DFT results

formula	space group	system	theory	remark	result
Sc4Co3Zn	P4/mmm	Ag substitutional on Zn (AgZn), 1 in 4	r2SCAN+rVV10	-	electronic density of states near the Fermi level (within about 0.4 eV) 0.488 states/eV per atom; near-EF spin polarization 16.74 %; maximum atom-resolved spin moment 1.211 Bohr magnetons
MgTiZn2	P4/mmm	Hg substitutional on Zn (HgZn), 1 in 16	r2SCAN+D3(BJ)-ATM	-	electronic density of states near the Fermi level (within about 0.4 eV) 0.532 states/eV per atom
TiCo2Pt	P4/mmm	-	r²SCAN	doubtful: a missing or small moment may come from starting with too little spin, or none	electronic density of states near the Fermi level (within about 0.4 eV) 0.785 states/eV per atom
ZrTiVSe6	Cm	-	rVV10	-	electronic density of states near the Fermi level (within about 0.4 eV) 0.492 states/eV per atom; near-EF spin polarization 54.45 %; shear modulus (VRH average) 11.19 GPa; E_Hill 30.35 GPa; maximum zone-centre vibrational frequency of the computational cell 263.4 cm^-1; maximum atom-resolved spin moment 1.178 Bohr magnetons
HfNiSb	Pmma	-	N12	doubtful: the average over energy may be far from the value at the Fermi level itself, and can even change the other way	electronic density of states near the Fermi level (within about 0.4 eV) 0.613 states/eV per atom
Mg3Au2Zn2	Cmmm	-	r2SCAN+D4	doubtful	electronic density of states near the Fermi level (within about 0.4 eV) 0.250 states/eV per atom
TiAlNb2C4	P-1	neutral vacant Ti site (VTi), 32-atom cell	GGA-PBEsol	-	electronic density of states near the Fermi level (within about 0.4 eV) 0.290 states/eV per atom
FePt3	P4/mmm	Nb substitutional on Fe (NbFe), 1 in 8	r2SCAN+rVV10	-	electronic density of states near the Fermi level (within about 0.4 eV) 0.678 states/eV per atom; near-EF spin polarization -3.18 %; total magnetic moment per cell 5.265 Bohr magnetons; maximum atom-resolved spin moment 3.628 Bohr magnetons